First-principles data

1. monoclinic hafnium oxide (space group P2$_{1}$/c, no. 14), Nb-C pair (Nb$_{Hf}$–C$_{O}$), charge state +3, at the O site coordinated by 3 Hf at 2.04–2.14 Å: r²SCAN (remark: such values missed their lab check) initial-state ΔBE(O 1s) vs. defect-free crystal (single atom at r = 1.5 Å from defect center) 2.48 eV, initial-state ΔBE(O 1s) vs. defect-free crystal (single atom at r = 1.6 Å from defect center) 2.47 eV, initial-state ΔBE(O 1s) vs. defect-free crystal (single atom at r = 2.3 Å from defect center) 1.37 eV, initial-state ΔBE(O 1s) vs. defect-free crystal (single atom at r = 2.4 Å from defect center) 1.27 eV, initial-state ΔBE(O 1s) vs. defect-free crystal (single atom at r = 2.6 Å from defect center) 1.25 eV, initial-state ΔBE(O 1s) vs. defect-free crystal (single atom at r = 2.8 Å from defect center) 1.03 eV
2. monoclinic gallium oxide, substitutional Cr impurity at the Ga site (Cr$_{Ga}$), charge state +3, at the Ga site coordinated by 4 O at 1.84–1.87 Å: r²SCAN (remark: such values missed their lab check) initial-state ΔBE(O 1s) vs. defect-free crystal (single atom at r = 1.6 Å from defect center) 3.29 eV, O 1s binding energy shift from the defect-free crystal in the initial-state approximation, for one atom 1.7 Å from the defect centre (lower value of 2 site types at this distance) 2.76 eV, initial-state ΔE$_{B}$(O 1s) w.r.t. perfect crystal (avg. of 2 atoms at r = 1.7 Å from defect center, higher-valued of 2 site types at this r) 3.18 eV, average initial-state O 1s core-level shift (CLS, binding-energy scale) from pristine bulk for 2 atoms in the shell 3.3 Å from the defect center, lower in value of the shell's 2 environments 0.89 eV, initial-state ΔE$_{B}$(O 1s) w.r.t. perfect crystal (avg. of 2 atoms at r = 3.3 Å from defect center, higher-valued of 2 site types at this r) 1.05 eV, initial-state O 1s core-level binding-energy shift relative to the perfect crystal, averaged over 4 atoms 3.4 Å from the defect center 1.04 eV